First-principles data

r2SCAN+rVV10 predicts that the reaction O-H* + TaCl5 → O-TaCl4* + HCl at a full inhibitor layer of (dimethylamino)trimethylsilane (bound by SiMe3(NMe2) + H* → SiC3H9* + C2H7N; 2.8 per nm²) on amorphous SiO2 surface bearing 4.1 OH groups per nm² (1.45 nm² supercell) (remark: one patch of a glass that a learned potential made; the slab has a lower form) has a Bader charge on the reacting O atom in the transition state of -1.46 e, a Bader charge on the reacting H atom in the transition state of 0.45 e, a Bader charge on the reacting Ta atom in the transition state of 2.69 e and a Bader charge on the reacting Cl atom in the transition state of -0.46 e.